DFT results

WMoN [Imma] by SevenNet-l3i5 (machine-learned potential) => volume per atom 12.2 Å^3/atom
Rn [P6₃/mmc], under 3 GPa by PET-MAD-S 1.6+D3(BJ) (machine-learned potential) => volume per atom 48.2 Å^3/atom
CaRh2TlSi [I4mm], at 5 GPa by HSE06 hybrid DFT => average DOS within approximately ±0.2 eV of the Fermi level 0.311 states/eV per atom
CuHf₂As₃ [P-4m2], at the lattice parameters of CuHf₂Sb₃ by HSE06 hybrid DFT (remark: without LO-TO splitting) => highest-frequency Γ mode without LO–TO splitting 153 cm-1
Zr₃S₂SeTe₃ [R3] by r2SCAN+rVV10 => formation energy -1.41 eV per atom
Mg2LaZn2 [I4/mmm], -3% biaxial strain in the (110) plane by HSE06 hybrid DFT => theoretical E_g 0.00 eV
Ag₃As₁₁ [Cm], biaxial ε_∥ = +1%, (001) plane by AM05 => theoretical E_g 0.36 eV
In3BAs3Sb [Pm] by r2SCAN meta-GGA => volume per atom 26.0 Å^3/atom
AuYTe₂ [R3m] by rVV10 (remark: doubtful: the cell is unstable against strain in DFT) => elastic stiffness constant C11 29.58 GPa, elastic stiffness constant C12 36.50 GPa, elastic stiffness constant C13 13.10 GPa, elastic stiffness constant C33 31.88 GPa, elastic stiffness constant C44 -16.82 GPa
shcherbinaite (vanadium pentoxide), +4.5% uniaxial strain parallel to [010] by r2SCAN meta-GGA => minimum optical phonon frequency ω_min at the Γ point (imaginary modes negative) 71.60 cm-1
SnGe3Se8 [P-4] by DFT (PBEsol) => theoretical E_g^dir 1.348 eV
AgZn₂AlO₄ [I-42m] by HSE06 hybrid DFT => volume per atom 12.2 Å^3/atom